r²SCAN predicts that the neutral Oᵢ defect in rhombohedral O₃SiSn [R-3, #148] (30-atom cell, from the pure elements) has a formation energy E_f of -0.9 eV. r²SCAN predicts that the neutral V_N defect (next to 1 Mo and 3 Nb) in trigonal Al₃MoN₆Nb₂ [P3m1, #156] (48-atom cell, from the pure elements) (remark: doubtful: the cells may differ in a second way, such as a distortion that only some of them made, so their differences needn't come from the stated change) has a formation energy E_f of 0.9 eV. PET-OMat-S (machine-learned potential) gives the neutral V_Y defect in tetragonal PdPt₂Y [P4/mmm, #123] (32-atom cell, from the pure elements) a formation energy E_f of 5.3 eV. r²SCAN gives the neutral Cu_Nb defect in tetragonal CuMoNb₂ [P4/mmm, #123] (32-atom cell, from the pure elements) a formation energy E_f of 1.0 eV. r2SCAN+D3(BJ) predicts that the neutral V_Pt defect (site 1 of 2) in trigonal HfPt₄Se₁₀ [P-3m1, #164] (45-atom cell, from the pure elements) has a formation energy E_f of 3.6 eV. GGA-PBEsol gives a neutral O vacancy (6-fold site) in Ba2EuNbO6 [I4/m] (30-atom cell, from the pure elements) a formation energy E_f of 3.8 eV. TM predicts that the neutral V_P defect in tetragonal PSnSr₄ [P4/mmm, #123] (24-atom cell, from the pure elements) (remark: doubtful: it includes the strain energy of another functional's geometry) has a formation energy E_f of 3.5 eV. r²SCAN gives the neutral Hᵢ defect in monoclinic ordered Mg₀.₅Cd₀.₂₅Zn₀.₂₅O [Cm, #8] (32-atom cell, from the pure elements) a formation energy E_f of 1.2 eV.